First-principles data

compound  space group  method  remark  formation energy from the elements [eV per atom]
Mn4WIn3  P4/mmm  MACE-MPA-0 (machine-learned potential)  -  0.15
intermetallic MgCd3Ta2Pd18  I4mm  PBEsol  -  -0.42
Fe5Si (iron silicide)  P4/mmm  LDA  doubtful: it includes the strain energy of another functional's geometry  -0.13
intermetallic Hf2VPt  P4/mmm  rSCAN  -  -0.56
VMnIr2  P4/mmm  MACE-MPA-0 (machine-learned potential)  -  -0.45
Ga8NAs4Sb3  R3m  r²SCAN  -  -0.20
La4Tl2O (lanthanum thallium oxide)  I4/mmm  mBEEF  -  -1.25
PbGeP2  I-42d  LAK  -  0.06
Ru2Co4Cu  R3m  PBEsol  -  0.19
Ge2Si  P63/mmc  PBEsol  -  0.34
ZrPt3Ge2Si2  Pm  r²SCAN+rVV10  -  -0.47
Li2CrCl4 (lithium chromium chloride)  C2/m  PBEsol  -  -1.46